First-principles data

According to r2SCAN+rVV10, K3NaPo2 (Ibam) has an average Bader volume of K of 25.8 Å3, an average Bader volume of Na of 11.6 Å3 and an average Bader volume of Po of 75.7 Å3.